Relaxed structures from a DFT study of interstitial H in amorphous Ga-Sn oxide (Ga:Sn = 1:1)

They can include metastable forms and reference structures, such as a clean host or a free molecule. Learned potentials proposed many of the starting structures, and made any amorphous part.

A periodic cell (Ga28HO98Sn28, charge -1), relaxed in HSE06:
155
Lattice="12.4724 0 0 0 12.4724 0 0 0 12.4724" pbc="T T T"
O 4.484 3.512 0.22
O 11.491 0.028 0.279
Ga 9.113 7.898 0.353
Sn 0.45 1.481 0.493
O 9.095 1.762 0.644
O 8.4 6.177 0.567
Ga 9.726 0.107 0.842
O 7.715 9.103 0.757
Ga 10.246 3.258 0.867
O 2.913 10.842 1.045
O 2.13 2.752 1.133
O 12.37 10.044 1.107
Ga 2.528 4.615 1.225
Ga 12.324 8.151 1.17
O 5.959 10.849 1.239
Ga 7.597 4.66 1.336
O 4.226 1.199 1.467
O 10.499 7.719 1.625
O 2.016 8.029 1.588
O 11.822 2.706 1.709
O 5.897 5.035 1.865
O 4.71 8.245 1.933
Ga 1.225 11.112 1.936
Ga 5.144 3.295 1.963
O 0.938 5.088 2.031
O 9.068 11.413 2.019
O 1.143 0.47 2.119
O 6.836 2.669 2.123
O 9.137 4.034 2.102
Ga 6.425 9.104 2.205
Sn 4.771 11.971 2.364
O 3.363 5.684 2.576
Ga 5.089 6.485 2.682
Ga 3.21 9.123 2.675
Ga 2.538 1.757 2.87
O 6.744 7.419 3.035
O 0.049 7.764 3.082
Sn 1.67 6.601 3.292
O 3.973 3.139 3.372
Sn 0.043 3.869 3.445
O 11.128 5.378 3.372
O 1.742 10.318 3.497
Sn 10.618 7.34 3.632
O 4.304 10.411 3.554
O 5.995 0.412 3.692
O 7.107 10.161 3.667
O 3.382 0.334 3.815
Ga 9.578 4.505 3.821
Sn 7.281 1.992 3.895
Sn 8.977 11.124 3.934
O 8.895 0.916 3.981
O 1.327 2.459 4.096
O 8.896 6.287 4.166
O 2.902 7.874 4.223
O 9.865 9.243 4.15
O 10.882 3.041 4.297
O 5.452 5.616 4.515
O 8.185 3.673 4.741
O 0.93 5.356 4.671
Ga 2.851 11.107 4.786
O 10.688 11.888 4.817
Ga 10.478 1.355 4.948
Sn 7.045 6.893 4.918
Ga 4.701 0.918 5.165
O 5.892 2.423 5.292
Sn 4.47 3.975 5.293
O 5.431 8.365 5.449
Sn 6.379 10.157 5.569
O 10.921 7.436 5.743
O 8.068 11.373 5.746
O 3.464 2.263 5.93
Ga 3.669 8.182 5.881
O 7.82 8.472 5.908
O 4.946 11.668 5.919
O 12.146 0.961 6.036
Ga 9.622 8.714 5.965
O 3.11 5.266 6.108
O 2.416 12.318 6.246
Sn 1.541 1.706 6.315
O 3.046 9.88 6.254
O 0.386 3.451 6.415
Ga 8.424 4.136 6.508
Ga 1.273 5.076 6.514
O 9.789 2.205 6.553
O 7.452 5.749 6.564
Sn 11.457 11.638 6.676
O 10.146 4.842 6.914
O 10.134 10.081 7.043
Ga 11.202 3.317 7.086
O 5.131 4.286 7.304
Ga 10.904 6.521 7.393
O 0.462 10.821 7.514
O 0.25 6.152 7.645
O 3.503 7.39 7.556
O 6.665 10.394 7.566
Sn 3.643 11.336 7.653
O 7.745 2.982 7.795
Sn 8.514 11.141 7.793
O 9.324 7.499 7.979
O 10.105 12.43 7.984
Ga 7.624 6.744 8.113
Sn 3.673 5.47 8.186
O 1.363 1.581 8.3
O 2.083 4.333 8.263
O 4.716 0.275 8.485
Sn 9.188 1.681 8.516
O 4.545 9.706 8.662
O 7.693 0.265 8.781
O 10.96 2.833 8.847
Sn 6.193 3.667 8.879
O 6.301 7.649 8.862
O 1.103 8.517 9.136
Ga 6.423 9.41 9.133
O 7.429 5.204 9.248
Ga 0.523 10.304 9.246
Sn 3.088 8.553 9.271
O 8.424 9.83 9.311
O 2.464 10.872 9.335
O 11.182 7.064 9.454
Sn 1.329 3.004 9.624
O 4.701 4.72 9.755
Sn 0.602 6.602 9.808
O 2.677 6.596 9.819
Sn 9.901 8.593 9.801
O 11.159 10.22 9.781
Sn 5.955 0.164 9.992
H 10.248 5.92 10.13
O 6.21 2.215 10.216
O 0.166 4.655 10.23
O 9.157 2.187 10.426
O 9.717 5.182 10.505
O 6.305 10.635 10.6
O 2.943 2.929 10.687
Sn 10.855 3.518 10.828
O 8.52 7.617 10.898
O 0.052 2.25 11.118
O 0.745 10.742 11.104
Sn 7.747 5.787 11.155
O 4.298 0.008 11.273
O 3.161 8.987 11.29
Sn 2.709 11.123 11.464
Ga 4.59 5.071 11.578
Ga 7.808 2.081 11.697
O 5.916 6.241 11.707
O 7.015 0.385 11.801
O 10.494 8.822 11.819
Sn 11.348 10.634 11.831
O 0.614 7.371 11.917
O 9.339 11.368 11.899
O 1.935 0.523 11.973
Sn 3.538 1.742 12.102
O 7.539 3.881 12.078
O 3.025 5.768 12.325
Ga 2.438 7.559 12.305
Sn 7.407 10.876 12.289

A periodic cell (Ga28HO98Sn28, charge -1), relaxed in r2SCAN:
155
Lattice="12.4724 0 0 0 12.4724 0 0 0 12.4724" pbc="T T T"
O 4.343 3.579 0.264
Ga 9.1 7.823 0.33
Sn 0.32 1.523 0.439
O 11.495 12.382 0.368
O 9.055 1.853 0.597
O 8.142 6.231 0.622
Ga 9.7 0.177 0.744
O 7.712 9.08 0.695
Ga 10.267 3.311 0.931
O 2.882 10.839 1.043
O 2.026 2.74 1.069
Ga 12.313 8.104 1.116
O 12.356 9.989 1.063
Ga 2.503 4.593 1.211
O 5.93 10.842 1.186
Ga 7.571 4.587 1.35
O 4.187 1.224 1.448
O 2.001 8.02 1.53
O 10.487 7.643 1.579
O 11.78 2.768 1.898
O 5.886 5.03 1.876
O 4.697 8.265 1.852
Ga 1.151 11.127 1.898
O 8.924 11.458 1.876
O 6.802 2.669 2.049
Ga 5.104 3.323 1.955
O 0.929 5.1 2.03
O 1.087 0.489 2.079
Ga 6.412 9.109 2.144
O 9.107 4.034 2.158
Sn 4.759 11.975 2.324
O 3.373 5.704 2.512
Ga 5.09 6.515 2.62
Ga 3.192 9.164 2.57
Ga 2.49 1.723 2.809
O 6.725 7.454 3.014
O 0.048 7.778 3.044
O 3.916 3.151 3.338
Sn 1.684 6.619 3.253
O 11.114 5.389 3.381
O 1.698 10.323 3.45
Sn 0.047 3.896 3.475
O 4.29 10.408 3.524
O 6.013 0.409 3.646
Sn 10.624 7.359 3.609
O 7.099 10.179 3.61
O 3.381 0.336 3.771
O 8.944 0.946 3.789
Sn 7.297 2.003 3.826
Sn 8.957 11.13 3.834
Ga 9.554 4.572 3.856
O 1.329 2.429 4.101
O 9.872 9.261 4.094
O 8.877 6.332 4.18
O 2.918 7.91 4.154
O 10.924 3.119 4.536
O 5.467 5.635 4.484
O 8.154 3.702 4.708
O 0.949 5.373 4.66
Ga 2.823 11.097 4.725
O 10.703 11.88 4.725
Ga 10.45 1.315 4.859
Sn 7.017 6.935 4.915
Ga 4.717 0.929 5.119
O 5.92 2.432 5.234
Sn 4.491 3.988 5.246
O 5.444 8.39 5.434
Sn 6.409 10.192 5.543
O 10.949 7.447 5.716
O 8.103 11.412 5.701
Ga 3.67 8.209 5.811
O 3.514 2.272 5.899
O 7.833 8.522 5.869
Ga 9.637 8.712 5.931
O 4.981 11.7 5.908
O 12.109 1.01 6.022
O 3.169 5.349 6.028
Sn 1.567 1.71 6.198
O 3.051 9.897 6.214
O 2.413 12.313 6.154
O 9.669 2.08 6.444
O 0.462 3.459 6.458
Ga 8.378 4.181 6.469
Ga 1.336 5.09 6.487
O 7.421 5.788 6.601
Sn 11.463 11.65 6.625
Ga 11.155 3.25 6.722
O 10.134 4.833 6.784
O 10.165 10.075 7.004
O 5.196 4.307 7.261
Ga 10.935 6.484 7.362
O 3.536 7.462 7.505
O 0.488 10.851 7.47
O 0.309 6.181 7.576
O 6.706 10.377 7.555
Sn 3.645 11.371 7.611
O 7.756 3.014 7.759
Sn 8.557 11.105 7.807
O 9.332 7.497 7.911
O 10.155 12.397 8.014
Sn 3.775 5.559 8.103
O 1.581 1.5 8.182
O 2.237 4.35 8.156
Ga 7.674 6.718 8.181
Sn 9.188 1.667 8.428
O 4.721 0.306 8.476
O 10.928 2.852 8.579
O 4.587 9.727 8.641
O 7.71 0.255 8.761
Sn 6.244 3.688 8.867
O 6.34 7.597 8.98
O 1.097 8.516 9.081
Ga 6.435 9.401 9.134
Sn 3.091 8.597 9.24
Ga 0.503 10.297 9.196
O 8.439 9.75 9.317
O 2.466 10.852 9.29
Sn 1.535 2.979 9.44
O 7.597 5.171 9.369
O 11.163 6.932 9.38
O 4.803 4.819 9.701
Sn 0.608 6.595 9.74
O 11.156 10.137 9.733
O 2.718 6.609 9.767
Sn 9.926 8.477 9.773
Sn 5.961 0.157 9.992
O 0.271 4.608 10.046
O 6.263 2.224 10.191
O 9.236 2.249 10.358
Sn 11.092 3.377 10.523
O 3.106 2.986 10.611
O 6.331 10.641 10.598
O 0.226 2.17 10.793
O 8.592 7.413 10.884
O 0.718 10.765 11.05
O 4.28 0.017 11.269
Sn 7.355 5.91 11.256
O 3.144 9.004 11.271
Sn 2.682 11.133 11.445
Ga 4.346 5.032 11.482
Ga 7.82 2.162 11.613
O 7.043 0.428 11.783
O 5.538 6.362 11.765
O 0.574 7.409 11.838
O 10.432 8.795 11.791
Sn 11.321 10.595 11.794
O 9.358 11.429 11.782
O 1.881 0.534 11.959
O 7.368 3.935 12.042
O 10.364 4.464 11.961
Sn 3.478 1.752 12.091
O 2.799 5.715 12.232
Ga 2.402 7.557 12.244
H 11.171 2.169 12.267
Sn 7.453 10.911 12.305

A periodic cell (Ga28HO98Sn28, charge -1), relaxed in HSE06:
155
Lattice="12.4724 0 0 0 12.4724 0 0 0 12.4724" pbc="T T T"
O 4.34 3.567 0.277
Ga 9.089 7.833 0.333
Sn 0.32 1.505 0.449
O 11.495 12.351 0.357
O 9.079 1.833 0.592
O 8.146 6.23 0.607
O 7.701 9.097 0.687
Ga 9.709 0.151 0.763
Ga 10.276 3.292 0.947
O 12.358 9.969 1.045
O 2.851 10.819 0.994
O 2.026 2.732 1.076
Ga 12.299 8.091 1.11
Ga 2.501 4.592 1.206
O 5.952 10.876 1.195
Ga 7.58 4.588 1.341
O 4.167 1.198 1.452
O 2.013 8.007 1.53
O 10.473 7.648 1.589
O 11.789 2.773 1.908
O 5.901 5.044 1.875
O 4.711 8.277 1.863
Ga 1.156 11.111 1.874
O 8.971 11.461 1.931
Ga 5.108 3.354 1.966
O 0.94 5.092 2.043
O 1.086 0.475 2.072
O 6.797 2.681 2.077
O 9.111 4.038 2.154
Ga 6.419 9.123 2.155
Sn 4.79 11.995 2.346
O 3.378 5.707 2.502
Ga 5.094 6.522 2.62
Ga 3.193 9.164 2.56
Ga 2.487 1.716 2.811
O 6.721 7.464 3.026
O 0.046 7.755 3.028
Sn 1.691 6.617 3.244
O 3.929 3.158 3.345
O 11.117 5.392 3.401
O 1.713 10.327 3.432
Sn 0.049 3.897 3.481
O 4.285 10.425 3.496
Sn 10.626 7.36 3.612
O 7.099 10.188 3.623
O 6.014 0.429 3.66
O 3.389 0.342 3.778
O 8.923 0.955 3.833
Sn 7.293 2.017 3.844
Ga 9.554 4.575 3.853
Sn 8.965 11.129 3.862
O 1.33 2.43 4.098
O 9.876 9.262 4.102
O 8.878 6.337 4.176
O 2.916 7.905 4.153
O 10.929 3.12 4.537
O 5.472 5.634 4.489
O 0.962 5.373 4.65
O 8.167 3.703 4.72
Ga 2.826 11.104 4.716
O 10.692 11.893 4.753
Ga 10.445 1.326 4.872
Sn 7.02 6.935 4.913
Ga 4.712 0.929 5.133
O 5.914 2.438 5.239
Sn 4.492 3.986 5.246
O 5.446 8.4 5.437
Sn 6.415 10.188 5.55
O 10.937 7.454 5.716
O 8.102 11.395 5.711
Ga 3.672 8.216 5.809
O 3.51 2.274 5.893
O 7.833 8.515 5.862
Ga 9.634 8.722 5.932
O 4.985 11.689 5.903
O 12.12 1.003 6.027
O 3.167 5.322 6.034
Sn 1.569 1.71 6.204
O 3.049 9.902 6.202
O 2.424 12.315 6.16
O 0.462 3.457 6.447
O 9.682 2.086 6.458
Ga 8.386 4.198 6.474
Ga 1.33 5.088 6.48
O 7.425 5.8 6.601
Sn 11.45 11.664 6.639
Ga 11.158 3.259 6.73
O 10.139 4.842 6.79
O 10.151 10.09 7.002
O 5.195 4.311 7.261
Ga 10.933 6.496 7.36
O 3.54 7.449 7.499
O 0.461 10.859 7.48
O 0.306 6.182 7.567
O 6.712 10.372 7.553
Sn 3.643 11.358 7.604
O 7.768 3.035 7.767
Sn 8.551 11.108 7.815
O 9.329 7.5 7.924
O 10.139 12.404 8.014
Sn 3.765 5.55 8.091
O 1.59 1.535 8.182
O 2.226 4.36 8.164
Ga 7.671 6.73 8.182
Sn 9.182 1.673 8.427
O 4.724 0.276 8.468
O 10.912 2.863 8.58
O 4.57 9.712 8.624
O 7.707 0.262 8.751
Sn 6.245 3.703 8.857
O 6.348 7.612 8.985
O 1.102 8.517 9.074
Ga 6.423 9.409 9.126
Sn 3.085 8.587 9.235
Ga 0.498 10.291 9.195
O 8.438 9.755 9.318
O 2.47 10.851 9.286
Sn 1.544 2.993 9.449
O 7.576 5.183 9.371
O 11.175 6.963 9.366
O 4.782 4.805 9.683
Sn 0.605 6.596 9.721
O 2.7 6.611 9.75
O 11.152 10.123 9.747
Sn 9.916 8.478 9.778
Sn 5.952 0.178 9.983
O 0.262 4.618 10.027
O 6.272 2.234 10.16
O 9.253 2.236 10.353
Sn 11.108 3.368 10.509
O 3.092 2.991 10.642
O 6.32 10.66 10.58
O 0.234 2.189 10.784
O 8.594 7.403 10.882
O 0.711 10.773 11.036
O 4.261 0.035 11.252
Sn 7.358 5.905 11.255
O 3.127 8.994 11.251
Sn 2.669 11.137 11.426
Ga 4.334 5.005 11.47
Ga 7.846 2.156 11.607
O 5.543 6.319 11.747
O 7.043 0.433 11.756
O 0.567 7.397 11.84
O 10.422 8.793 11.791
Sn 11.321 10.581 11.793
O 9.339 11.401 11.82
O 1.87 0.539 11.956
O 7.393 3.928 12.038
O 10.393 4.412 11.965
Sn 3.461 1.746 12.11
O 2.803 5.711 12.229
Ga 2.389 7.553 12.237
H 11.208 2.114 12.283
Sn 7.429 10.911 12.276

A periodic cell (Ga28HO98Sn28, charge -1), relaxed in r2SCAN:
155
Lattice="12.4724 0 0 0 12.4724 0 0 0 12.4724" pbc="T T T"
O 4.489 3.525 0.203
O 8.507 6.239 0.277
O 11.517 12.444 0.277
Sn 0.409 1.488 0.451
Ga 9.145 7.937 0.484
O 9.183 1.772 0.607
O 7.681 9.053 0.705
Ga 9.757 0.087 0.829
O 2.846 10.764 1.005
O 2.094 2.74 1.065
Ga 7.61 4.863 1.137
O 12.311 9.984 1.078
Ga 10.175 3.237 1.185
Ga 2.513 4.588 1.197
Ga 12.414 8.096 1.179
O 5.941 10.828 1.199
O 4.144 1.161 1.461
O 2.006 7.988 1.517
O 10.546 7.744 1.653
O 11.775 2.579 1.846
O 5.938 5.067 1.783
Ga 5.186 3.333 1.937
O 4.706 8.233 1.905
Ga 1.171 11.103 1.884
O 9.045 11.344 1.943
O 6.774 2.504 2.032
O 0.942 5.06 2.037
O 1.15 0.458 2.07
O 8.917 4.084 2.208
Ga 6.4 9.09 2.187
Sn 4.832 11.987 2.379
O 3.4 5.664 2.525
Ga 3.189 9.15 2.575
Ga 5.115 6.489 2.673
Ga 2.559 1.722 2.811
O 6.784 7.412 3.018
O 0.103 7.737 3.084
O 3.987 3.145 3.324
O 11.077 5.347 3.308
Sn 1.719 6.562 3.29
O 1.714 10.306 3.443
Sn 0.039 3.855 3.461
O 4.298 10.4 3.516
O 7.091 10.177 3.61
O 6.045 0.377 3.729
Sn 10.678 7.347 3.666
O 3.404 0.329 3.807
O 8.946 0.949 3.773
Sn 7.305 2.02 3.849
Ga 9.505 4.586 3.895
Sn 8.982 11.069 3.892
O 1.357 2.432 4.066
O 2.929 7.884 4.158
O 9.891 9.22 4.159
O 8.911 6.352 4.267
O 10.89 3.087 4.439
O 5.498 5.607 4.476
O 0.915 5.343 4.668
Ga 2.831 11.097 4.733
O 10.698 11.864 4.743
O 8.143 3.712 4.798
Ga 10.446 1.3 4.853
Sn 7.023 6.943 4.98
Ga 4.723 0.921 5.158
O 5.912 2.424 5.264
Sn 4.497 3.967 5.265
O 5.421 8.38 5.416
Sn 6.383 10.19 5.536
O 11.035 7.436 5.716
O 8.067 11.442 5.702
Ga 3.654 8.199 5.829
O 7.814 8.587 5.829
O 3.491 2.258 5.916
O 4.938 11.678 5.917
O 12.128 0.974 5.991
O 3.163 5.311 6.028
Ga 9.63 8.626 6.017
Sn 1.55 1.699 6.244
O 3.024 9.886 6.211
O 2.387 12.307 6.186
O 9.706 2.042 6.45
O 0.428 3.435 6.407
Ga 1.342 5.042 6.494
Ga 8.319 4.251 6.563
Sn 11.457 11.637 6.638
O 7.412 5.87 6.704
Ga 11.142 3.218 6.782
O 10.132 4.806 6.832
O 10.145 10.075 7.001
O 5.172 4.27 7.295
Ga 10.961 6.46 7.344
O 3.494 7.412 7.501
O 6.661 10.402 7.543
O 0.476 10.829 7.483
O 0.335 6.149 7.579
Sn 3.616 11.377 7.622
O 7.737 2.95 7.758
O 9.364 7.539 7.761
Sn 8.523 11.117 7.768
O 10.142 12.37 8.025
Sn 3.748 5.503 8.146
O 2.213 4.273 8.168
O 1.439 1.491 8.25
Sn 9.203 1.645 8.444
Ga 7.676 6.759 8.43
O 4.699 0.319 8.478
O 11.006 2.746 8.604
O 4.538 9.76 8.616
O 7.696 0.246 8.768
Sn 6.218 3.642 8.909
O 6.152 7.625 8.901
O 1.116 8.523 9.072
Ga 6.391 9.403 9.098
Sn 3.109 8.561 9.219
Ga 0.524 10.305 9.213
O 7.538 5.074 9.313
O 11.188 6.965 9.334
O 8.403 9.769 9.28
O 2.443 10.897 9.316
Sn 1.415 2.958 9.522
Sn 9.919 8.513 9.647
Sn 0.623 6.606 9.713
O 11.165 10.132 9.748
O 4.776 4.79 9.758
O 2.711 6.592 9.778
Sn 5.959 0.151 9.98
O 0.275 4.624 10.06
O 8.509 7.216 10.243
O 6.231 2.195 10.259
O 9.248 2.16 10.385
Sn 10.96 3.589 10.488
O 3.007 2.93 10.629
O 6.307 10.621 10.587
Sn 8.861 5.325 10.911
H 5.991 6.796 10.973
O 12.454 2.281 11.066
O 0.715 10.703 11.086
O 3.177 8.972 11.244
O 4.313 12.457 11.284
Sn 2.689 11.112 11.436
Ga 4.554 5.082 11.564
Ga 7.876 2.075 11.667
O 10.273 8.739 11.709
O 7.063 0.383 11.804
O 5.708 6.443 11.831
O 0.594 7.392 11.839
Sn 11.304 10.544 11.794
O 9.365 11.368 11.849
O 1.903 0.537 11.891
O 7.64 3.903 11.997
Sn 3.536 1.732 12.075
Ga 2.434 7.527 12.219
O 10.684 4.314 12.333
O 2.932 5.71 12.261
Sn 7.427 10.877 12.28

A periodic cell (Ga28HO98Sn28, charge -1), relaxed in HSE06:
155
Lattice="12.4724 0 0 0 12.4724 0 0 0 12.4724" pbc="T T T"
O 4.481 3.519 0.221
O 8.507 6.246 0.246
O 11.512 12.444 0.248
Sn 0.409 1.48 0.448
Ga 9.14 7.945 0.479
O 9.181 1.753 0.617
O 7.68 9.072 0.703
Ga 9.766 0.072 0.847
O 2.813 10.741 0.95
O 2.099 2.73 1.072
Ga 7.623 4.871 1.117
O 12.306 9.978 1.055
Ga 10.176 3.219 1.184
Ga 2.51 4.582 1.196
Ga 12.4 8.092 1.172
O 5.97 10.863 1.212
O 4.13 1.133 1.467
O 2.009 7.98 1.515
O 10.532 7.744 1.659
O 11.786 2.575 1.828
O 5.965 5.074 1.797
O 4.718 8.244 1.917
Ga 1.176 11.091 1.858
Ga 5.195 3.361 1.953
O 0.95 5.048 2.05
O 9.114 11.35 2.001
O 1.147 0.446 2.054
O 6.762 2.502 2.074
O 8.926 4.093 2.191
Ga 6.409 9.104 2.197
Sn 4.864 12.006 2.403
O 3.403 5.673 2.509
Ga 3.189 9.147 2.57
Ga 5.121 6.495 2.671
Ga 2.552 1.712 2.813
O 6.778 7.423 3.032
O 0.097 7.717 3.067
O 3.994 3.156 3.332
O 11.085 5.351 3.333
Sn 1.72 6.56 3.28
O 1.729 10.311 3.422
Sn 0.042 3.852 3.463
O 4.292 10.416 3.487
O 7.095 10.188 3.622
Sn 10.675 7.346 3.667
O 3.409 0.333 3.817
O 6.043 0.387 3.756
O 8.923 0.951 3.829
Sn 7.299 2.023 3.878
Ga 9.506 4.583 3.88
Sn 8.995 11.066 3.922
O 1.352 2.431 4.057
O 2.922 7.877 4.158
O 9.896 9.22 4.17
O 8.909 6.35 4.255
O 10.886 3.076 4.396
O 5.496 5.609 4.485
O 0.934 5.338 4.655
Ga 2.835 11.102 4.724
O 8.156 3.709 4.805
O 10.691 11.878 4.775
Ga 10.446 1.314 4.868
Sn 7.027 6.939 4.977
Ga 4.713 0.918 5.177
O 5.901 2.426 5.274
Sn 4.496 3.963 5.263
O 5.424 8.389 5.419
Sn 6.392 10.183 5.543
O 11.024 7.438 5.712
O 8.069 11.422 5.715
Ga 3.657 8.202 5.826
O 7.815 8.579 5.817
O 3.479 2.261 5.914
O 4.941 11.662 5.913
O 12.144 0.965 6.001
O 3.16 5.281 6.038
Ga 9.629 8.635 6.021
O 3.021 9.887 6.199
O 2.403 12.308 6.197
Sn 1.551 1.693 6.264
O 0.423 3.429 6.39
O 9.735 2.061 6.47
Ga 1.336 5.036 6.484
Ga 8.338 4.262 6.562
O 7.426 5.877 6.7
Sn 11.445 11.65 6.654
Ga 11.156 3.23 6.83
O 10.146 4.812 6.85
O 10.133 10.091 7.001
O 5.172 4.271 7.294
Ga 10.964 6.474 7.34
O 3.507 7.395 7.496
O 6.668 10.394 7.543
O 0.454 10.835 7.49
O 0.335 6.145 7.572
Sn 3.618 11.356 7.616
O 7.757 2.972 7.767
O 9.369 7.553 7.761
Sn 8.518 11.12 7.776
O 10.125 12.38 8.022
Sn 3.737 5.486 8.131
O 2.2 4.276 8.177
O 1.43 1.528 8.262
Ga 7.682 6.771 8.426
O 4.704 0.283 8.468
Sn 9.198 1.65 8.45
O 10.998 2.748 8.631
O 4.522 9.738 8.602
O 7.692 0.252 8.758
Sn 6.224 3.659 8.897
O 6.17 7.637 8.911
O 1.126 8.521 9.067
Ga 6.384 9.411 9.094
Sn 3.108 8.539 9.215
Ga 0.527 10.297 9.21
O 7.523 5.088 9.316
O 11.201 6.992 9.315
O 8.407 9.775 9.282
O 2.448 10.899 9.312
Sn 1.422 2.973 9.545
Sn 9.918 8.518 9.647
O 4.761 4.781 9.74
Sn 0.62 6.604 9.697
O 2.692 6.581 9.758
O 11.164 10.123 9.754
Sn 5.952 0.171 9.971
O 0.262 4.628 10.045
O 6.236 2.204 10.222
O 8.532 7.206 10.227
O 9.257 2.15 10.385
Sn 10.963 3.591 10.5
O 6.302 10.639 10.572
O 2.997 2.936 10.664
Sn 8.864 5.32 10.891
H 5.979 6.763 10.984
O 12.47 2.303 11.076
O 0.706 10.719 11.069
O 3.162 8.956 11.223
O 4.299 0.005 11.267
Sn 2.676 11.12 11.414
Ga 4.516 5.057 11.546
Ga 7.895 2.069 11.664
O 10.268 8.745 11.706
O 7.063 0.386 11.775
O 5.674 6.409 11.829
O 0.584 7.386 11.837
Sn 11.302 10.543 11.786
O 1.899 0.542 11.889
O 9.35 11.346 11.889
O 7.657 3.894 11.992
Sn 3.525 1.726 12.097
Ga 2.419 7.524 12.215
O 10.688 4.291 12.336
O 2.91 5.7 12.253
Sn 7.406 10.879 12.255

A periodic cell (Ga28O98Sn28), relaxed in r2SCAN:
154
Lattice="12.4724 0 0 0 12.4724 0 0 0 12.4724" pbc="T T T"
O 4.466 3.496 0.194
O 11.488 12.464 0.296
Sn 0.404 1.479 0.454
O 9.202 1.88 0.455
O 8.231 6.277 0.484
Ga 9.112 7.893 0.523
O 7.677 9.072 0.714
Ga 9.71 0.175 0.76
Ga 10.209 3.388 0.942
O 2.822 10.798 1.009
O 2.079 2.742 1.097
O 12.279 9.988 1.073
Ga 2.473 4.597 1.223
Ga 12.393 8.097 1.172
O 5.91 10.836 1.179
Ga 7.559 4.659 1.338
O 4.176 1.19 1.46
O 1.978 8.002 1.51
O 10.54 7.681 1.637
O 11.768 2.742 1.673
O 5.87 5.061 1.835
Ga 5.132 3.32 1.931
O 4.677 8.244 1.874
Ga 1.136 11.106 1.891
O 8.932 11.453 1.878
O 0.899 5.108 2.019
O 1.107 0.467 2.083
O 6.832 2.681 2.067
O 9.078 4.108 2.16
Ga 6.373 9.106 2.174
Sn 4.792 11.98 2.359
O 3.358 5.677 2.535
Ga 3.171 9.16 2.568
Ga 5.079 6.51 2.669
Ga 2.53 1.734 2.819
O 6.734 7.447 3.029
O 0.082 7.779 3.089
O 3.954 3.142 3.328
Sn 1.69 6.597 3.295
Sn 0.039 3.883 3.431
O 11.105 5.381 3.356
O 1.693 10.316 3.445
O 4.278 10.406 3.512
O 7.07 10.204 3.599
O 6.015 0.42 3.675
Sn 10.658 7.369 3.66
O 3.378 0.336 3.796
O 8.933 0.95 3.754
Sn 8.951 11.106 3.844
Sn 7.292 2.015 3.859
Ga 9.543 4.593 3.882
O 1.315 2.442 4.05
O 9.863 9.251 4.118
O 8.889 6.353 4.221
O 2.923 7.905 4.153
O 10.912 3.079 4.418
O 5.471 5.637 4.484
O 8.148 3.718 4.726
O 0.921 5.348 4.661
Ga 2.813 11.108 4.732
O 10.698 11.87 4.705
Ga 10.45 1.293 4.814
Sn 7.008 6.959 4.964
Ga 4.7 0.937 5.142
Sn 4.474 3.991 5.238
O 5.898 2.436 5.256
O 5.418 8.403 5.425
Sn 6.386 10.206 5.539
O 11.008 7.464 5.705
O 8.076 11.445 5.692
Ga 3.65 8.22 5.823
O 7.813 8.587 5.837
O 3.472 2.28 5.903
O 4.94 11.7 5.902
O 12.115 0.993 5.99
O 3.148 5.343 6.019
Ga 9.624 8.669 5.986
O 3.019 9.905 6.213
O 2.388 12.322 6.192
Sn 1.543 1.704 6.25
O 9.693 2.057 6.399
O 0.439 3.445 6.426
Ga 8.33 4.244 6.485
Ga 1.329 5.069 6.488
Sn 11.448 11.648 6.616
Ga 11.14 3.232 6.693
O 7.434 5.849 6.663
O 10.132 4.817 6.757
O 10.15 10.092 6.988
O 5.173 4.308 7.228
Ga 10.946 6.469 7.325
O 3.453 7.446 7.498
O 6.652 10.428 7.549
O 0.463 10.869 7.497
O 0.31 6.17 7.575
Sn 3.627 11.371 7.622
O 7.716 2.965 7.679
O 9.374 7.533 7.776
Sn 8.527 11.109 7.776
O 10.136 12.395 8.009
Sn 3.753 5.545 8.102
O 2.213 4.316 8.161
O 1.438 1.509 8.264
Ga 7.715 6.742 8.34
Sn 9.16 1.659 8.37
O 4.693 0.323 8.482
O 10.94 2.817 8.548
O 4.541 9.75 8.644
O 7.698 0.255 8.759
Sn 6.188 3.611 8.811
O 6.183 7.602 8.754
O 1.076 8.523 9.081
Ga 6.4 9.372 9.082
Sn 3.074 8.578 9.23
Ga 0.489 10.307 9.215
O 7.52 5.041 9.328
O 8.408 9.732 9.254
O 2.433 10.874 9.312
O 11.13 6.886 9.374
Sn 1.435 3.001 9.495
O 4.734 4.72 9.68
Sn 0.584 6.608 9.72
Sn 9.897 8.458 9.701
O 2.682 6.593 9.782
O 11.141 10.084 9.762
Sn 5.959 0.129 9.979
O 0.197 4.595 10.006
O 6.228 2.199 10.199
O 9.172 2.332 10.28
O 8.412 7.232 10.27
Sn 10.96 3.469 10.433
O 6.34 10.622 10.584
O 2.947 3.021 10.708
O 12.438 2.249 11.063
O 0.679 10.754 11.078
Sn 7.368 5.844 11.191
O 3.137 8.982 11.255
O 4.298 12.465 11.273
Sn 2.665 11.114 11.433
Ga 4.356 4.988 11.469
Ga 7.809 2.163 11.583
O 5.562 6.318 11.702
O 10.212 8.738 11.74
O 7.067 0.426 11.786
O 0.559 7.4 11.832
Sn 11.269 10.548 11.796
O 9.359 11.409 11.803
O 1.898 0.553 11.891
O 10.369 4.47 11.966
Sn 3.529 1.731 12.079
O 7.419 3.935 12.066
Ga 2.399 7.53 12.216
O 2.832 5.691 12.253
Sn 7.436 10.905 12.304
